1. pristine W(110), band of the C-C stretch of CH bonded to two C and W (mixed with the bend of CH bonded to two C and three W; the lower in wavenumber of 2 such; 2 modes per cell) at the reacting site after the step RuCp2 → Ru(C5H5)* + C5H5*, 1.1 nm² supercell: DFT-PBEsol (remark: such values missed their lab check in r2SCAN+rVV10; the product may have lower forms) intensity-weighted band centre (harmonic) 941 cm⁻¹
2. β-Si3N4(0001) with 6.0 NH2 and 6.0 NH per nm², band of the N-H stretch of hydrogen-bonded NH bonded to two Si (the higher in wavenumber of 2 such; one mode per cell) at the reacting site after the step N-H* + SiCl4 → N-SiCl3* + HCl, 1.5 nm² cell: DFT-PBEsol (remark: such values missed their lab check in r2SCAN+rVV10; the product may have lower forms) harmonic normal-mode frequency 3040 cm⁻¹
3. pristine Mo(110), band of the antisymmetric deformation of CH3 bonded to three Mo (mixed with the umbrella of CH3 bonded to three Mo; the lower in wavenumber of 2 such; one mode per cell) at the reacting site before the step Me* → CH2* + H* (earlier: Me is adsorbed alone), 1.1 nm² supercell: r2SCAN+rVV10 (remark: such values missed their lab check in r2SCAN+rVV10) harmonic normal-mode frequency 1296 cm⁻¹, harmonic band position after H → D exchange 955 cm⁻¹
4. hydroxylated α-cristobalite SiO$_{2}$(101) (single silanols, 4.9 OH/nm²), band of the bend of CH bonded to two C and Ru (mixed with the C-C stretch of CH bonded to two C and Ru; the highest in wavenumber of 5 such; 2 modes per cell) at the reacting site before the step O-Ru(C5H5)* + H2O + H2O → O-Ru(OH)* + CpH + H2O (earlier: RuCp2 binds at O-H and loses Cp as CpH), 1.6 nm² supercell: r2SCAN+rVV10 (remark: such values missed their lab check in r2SCAN+rVV10) intensity-weighted band centre (harmonic) 1413 cm⁻¹, harmonic band position after H → D exchange 1293 cm⁻¹
5. a-InGaZnO$_{4}$ (6.9 OH/nm²), band of the Ga-O stretch of OH bonded to Ga (one mode per cell) at the reacting site before the step O-H* + O-Si(SiCl3)Cl2* → (O)2Si(SiCl3)Cl* + HCl (earlier: Si2Cl6 binds at O-H and loses Cl as HCl; SiCl3 = trichlorosilyl), 1.2 nm² supercell: r2SCAN+rVV10 (remark: such values missed their lab check in r2SCAN+rVV10; one small patch, and a learned potential made the glass) harmonic normal-mode frequency 632 cm⁻¹, harmonic band position after H → D exchange 599 cm⁻¹
6. beta-gallia, N substituting for O next to Li substituting for Ga, charge +2, at a 3-fold site of O and a 4-fold site of Ga, C1 symmetry, local vibrational mode: the 3rd highest of 3: HSE06 at r2SCAN's lattice (remark: its lab check passed, but had no case like this; may lie within the host's longitudinal optical band) harmonic wavenumber for a supercell of 80 lattice sites with single-k-point sampling 830 cm⁻¹
7. B4 zinc(II) oxide, Li at an interstitial site next to N substituting for O, charge 0, Cs symmetry, local vibrational mode: the highest of 6, shared by the defect's Li and N: HSE06 at r2SCAN's lattice (remark: its lab check passed, but had no case like this) mode frequency (harmonic) 686 cm⁻¹
8. diamond-cubic germanium, O at an interstitial site next to a substitutional S atom, at the measured lattice, charge +2, Cs symmetry, local vibrational mode: the 3rd highest of 3: DFT-PBEsol harmonic wavenumber for a supercell of 64 lattice sites with single-k-point sampling 302 cm⁻¹
9. hydroxylated α-Al$_{2}$O$_{3}$(0001) (15.3 bridging OH/nm²), band of the Hf-O stretch of OH bonded to Hf (mixed with the symmetric Al-O stretch of OH bonded to two Al and Hf; one mode per cell) at the reacting site after the step O-HfCl3* + H2O → O-HfCl2(OH)* + HCl (earlier: HfCl4 binds at O-H and loses Cl as HCl), 1.4 nm² supercell: DFT-PBEsol (remark: such values missed their lab check in r2SCAN+rVV10; the product may have lower forms; less sure, as it couples to atoms that were held) harmonic normal-mode frequency 579 cm⁻¹
10. Si(100)-p(2×2) (clean, buckled dimers), band of the Si-O stretch of O bonded to Mo and Si (one mode per cell) at the reacting site after the step MoO2Cl2 → MoO2Cl* + Cl*, 1.2 nm² supercell: r2SCAN+rVV10 (remark: the product may have lower forms) harmonic normal-mode frequency 780 cm⁻¹
11. monoclinic zirconium oxide (P2$_{1}$/c), Si substituting for Zr next to Ga substituting for Zr, charge -1, C1 symmetry, local vibrational mode: the 3rd highest of 3: RPBE at r2SCAN's lattice (remark: its lab check passed, but had no case like this; may lie within the host's longitudinal optical band) mode frequency (harmonic) 820 cm⁻¹
12. p(2×2)-O on Ir(111) at a quarter monolayer in fcc hollows, band of the C-H stretch of CH bonded to two C and Ir (the higher in wavenumber of 2 such; 4 modes per cell) at the reacting site after the step RuCp2 → Ru(C5H5)* + C5H5*, 1.0 nm² supercell: r2SCAN+rVV10 (remark: such values missed their lab check in r2SCAN+rVV10; the product may have lower forms) intensity-weighted band centre (harmonic) 3188 cm⁻¹, Morse estimate of the anharmonic vibrational wave number 3058 cm⁻¹, harmonic band position after H → D exchange 2360 cm⁻¹
13. pristine Ru(0001), band of the antisymmetric Ru-C stretch of CH2 bonded to three Ru (mixed with the twist of CH2 bonded to three Ru; the higher in wavenumber of 2 such; one mode per cell) at the reacting site after the step Me* → CH2* + H* (earlier: Me is adsorbed alone), 1.0 nm² supercell: rev-vdW-DF2 (remark: such values missed their lab check in r2SCAN+rVV10; the product may have lower forms) harmonic normal-mode frequency 370 cm⁻¹
14. OH/4H-SiC(0001) (1 ML, Si on-top sites), band of the Si-O stretch of O bonded to Hf and Si (one mode per cell) at the reacting site after the step O-H* + Hf(NMe2)4 → O-Hf(NMe2)3* + HNMe2, 1.0 nm² supercell: r2SCAN+rVV10 (remark: an idealized termination; the product may have lower forms) harmonic normal-mode frequency 998 cm⁻¹, harmonic band position after H → D exchange 1001 cm⁻¹
15. wurtzite gallium(III) nitride, B substituting for Ga next to As substituting for N, charge +1, Cs symmetry, local vibrational mode: the 2nd highest of 7: RPBE at r2SCAN's lattice mode frequency (harmonic) 819 cm⁻¹
16. hydroxylated MgO(111), with 13.1 bridging OH per nm², band of the antisymmetric N-C stretch of CH3 bonded to N (3 modes per cell) at the reacting site after the step O-H* + Hf(NMe2)4 → O-Hf(NMe2)3* + HNMe2, 0.9 nm² cell: rev-vdW-DF2 (remark: such values missed their lab check in r2SCAN+rVV10; the product may have lower forms) intensity-weighted band centre (harmonic) 1138 cm⁻¹